crystal; case; functional; remark; final-state Zn–O bond length (new bond) [Å]
α-cristobalite SiO2(101) with a single-silanol surface concentration of 4.9 × 10¹⁴ cm⁻²; "reaction Zn-O-H* + ZnEt2 → Zn-O-ZnEt* + C2H6 (next cycle's ligand exchange; following O-H* + ZnMe2 → O-ZnMe* + CH4 and then O-ZnMe* + H2O → O-Zn(OH)* + CH4; the grafted Zn is bonded to one O and one OH of the surface), simulation box cross-sectional area: 1.63 nm2"; r²SCAN+rVV10; the reference surface relaxed to a lower form; 1.78